Calculated properties

compound & symmetry & case & functional & electron affinity [eV] \\
\hline
Cu$_{2}$Ga$_{2}$Se$_{3}$S(110) & C2 & terminated by S over Ga, from the bulk band edges & DFT-HSE06 & 4.31 \\